formula; symmetry; system; theory; remark; result; measured
La4BiAs2Se; P2/m; Mn substituting for Bi, 1 in 4; DFT-r2SCAN; -; "D(E) averaged from about 0.4 eV below to about 0.4 eV above EF 0.398 states/eV per atom; spin polarisation of the electronic states near the Fermi level -3.26 %; net μ_spin per cell 4.955 Bohr magnetons; maximum spin magnetic moment on a single atom 4.592 Bohr magnetons"; -
CoPt8 (100) surface; #139; film 4.1 angstroms in thickness; PBEsol+SOC; doubtful; specific surface energy 2.40 J/m2; -
ordered Mg0.25Hg0.25Zn0.5Se; #121; I_{Se}, 1-in-16 replacement; DFT-PBEsol; -; substitution energy 1.04 eV; -
CoC4N2H4Cl2; -; 2D sheet; DFT-r2SCAN; -; maximum spin magnetic moment on a single atom 2.600 Bohr magnetons; -
ordered CuBS1.5Se0.5; #5; P_{S} (site 2 of 2), 1-in-12 replacement; DFT-HSE06; -; substitution energy 1.25 eV; -
Bi2O2Te; I4/mmm; Mg substituting for Bi, 5.56% Mg; DFT-HSE06; -; "computed largest energy gap near the Fermi level 0.334 eV; computed HOMO-LUMO gap 0.000 eV"; -
beta1-Cu3Al; -; Hg_{Al}, 1-in-8 replacement; DFT-r2SCAN; -; substitution energy 1.47 eV; -
Mo4Mn5CrFe2; C2/m; -; DFT-r2SCAN; -; average volume per atom 12.1 A^3/atom; -
hexagonal diamond silicon; -; Nb_{Si}, 1-in-36 replacement; mBJ; -; "net μ_spin per cell 1 Bohr magnetons; maximum spin magnetic moment on a single atom 0.589 Bohr magnetons"; -
CdAs2; Pna21; -; DFT-HSE06; -; computed band-gap energy 1.60 eV; CdAs2 (tetragonal, I4122): band gap = 1.0 eV
LuAlLa6O2; #51; -; DFT-PBEsol; -; ΔEf -1.26 eV per atom; -
ordered TaSe1.75S0.25; #8; -; rev-vdW-DF2; -; D(E) averaged from about 0.4 eV below to about 0.4 eV above EF 0.512 states/eV per atom; -